First-principles data

hydroxylated α-cristobalite SiO₂(101) (single silanols, 4.9 OH/nm²), band of the O-H stretch of weakly hydrogen-bonded OH bonded to Si (the higher in wavenumber of 2 such; 4 modes per cell) at the reacting site after the step O-MoOCl3* + H2O → O-MoOCl2(OH)* + HCl (earlier: MoOCl4 binds at O-H and loses Cl as HCl), cell area 1.6 nm²; GGA-PBEsol (remark: not checked against measurements; the product may have lower forms; rough, from few k-points); in-plane infrared intensity Ix + Iy per cell 1800 km/mol